First-principles data

Task: estimate the r²SCAN result for an O atom (bonded to 1 In, 1 Ga and 1 Zn; 3.11 Å from the defect) at interstitial H (charge +1; as a hydroxyl; nearest metals Zn at 2.4 Å, In at 2.6 Å, In at 2.7 Å, Zn at 2.9 Å and Zn at 3.0 Å) in a-InGaZnO4 obtained at a quenching rate of 3 K ps⁻¹ (remark: not checked against measurements; a learned potential made the glass; without the cell's charged background, about 0.2 eV higher per unit of positive charge; with the core hole its sign may differ).
Answer: ΔEB(O 1s, initial state) with respect to the pristine-film O average -0.75 eV and O 1s binding energy shift without final-state effects, relative to the same atom in the absence of the defect -0.09 eV